First-principles data

Vanadium at the zirconium position in m-O$_2$Zr (charge -1, spin 1, about C1 symmetry, nucleus: V with 7 O at 2.02 to 2.33 Å, part of the defect and with the most spin) was studied in PBEsol on HSE06 geometries (remark: not checked against measurements), where its eQV_zz/h (⁵¹V) equals -4.84 MHz.